Computed values

amorphous Ta₂O₅ with 4.7 OH per nm² after the reaction O-H* + MoO₂(acac)2 → O-MoO₂(acac)* + Hacac, reaction MoO2(acac)* + H2 → MoHO(OH)(acac)*, 10 Pa gas pressure, 1.27 nm² cell | transition-state theory on rev-vdW-DF2//r2SCAN+rVV10 (remark: not checked against measurements; one patch of a glass that a learned potential made; the precursor's own reaction is doubtful; the reference surface relaxed to a lower form; the slab has a lower form; with estimated vibrations) | log10 of the rate constant of the reaction from the adsorbed state in s⁻¹ (250 °C) -4.0